First-principles data

crystal, system, method, remark, result
wurtzite GaN with Be on 8.33% of the cation sites and Ti on 8.33% of the cation sites, "stress-free, one quasi-random Ga40Be4Ti4N48 cell, lowest unconstrained path found for polarization reversal in 48 formula units", r2SCAN+rVV10, -, volume per cation site (at the transition state) 22.69 Å³; c/a ratio (at the transition state) 1.638; calculated band gap (at the transition state) 2.2 eV
adsorbed AlI3 → adsorbed AlI2 + adsorbed I on Al/Ni-terminated NiAl(110) bearing 1.2 iPr-amd ligands per nm², "1.64 nm² cell, iPr-amd: N,N'-diisopropylacetamidinate", harmonic transition-state theory on RPBE//rev-vdW-DF2, "no saddle was found on the path; may be too fast, as any rise to the separated fragments isn't counted", "log10 of the reaction probability per collision from the gas (300 °C, if the layer doesn't block it) -9.3"
the transition state of the gas-phase insertion RhH(CO)4 + SiCl2 → Rh(SiHCl2)(CO)4, singlet path, ωB97X-D3(BJ), -, Rh-H distance (breaking bond) 1.77 Å; Rh-H Mayer bond order (breaking bond) 0.46; Rh-Si distance (forming bond) 2.87 Å; Rh-Si Mayer bond order (forming bond) 0.28; Si-H distance (forming bond) 1.79 Å; Si-H Mayer bond order (forming bond) 0.48
amorphous gallium-zinc oxide (1:1 Ga:Zn), "Ga atom (bonded to 4 O; 2.46 Å from the defect) at interstitial H (charge -1; as a hydroxyl; nearest metals Zn at 2.2 Å, Ga at 2.5 Å, Zn at 2.5 Å, Zn at 2.7 Å and Ga at 3.0 Å)", r²SCAN, "not checked against measurements; a learned potential made the glass; metals trap two of the electrons; without the cell's charged background, about 0.2 eV higher per unit of positive charge; with the core hole its sign may differ", initial-state Ga 1s binding-energy shift (relative to its element's mean in the defect-free film) -0.29 eV; initial-state Ga 1s binding-energy shift (relative to the same atom without the defect) -0.33 eV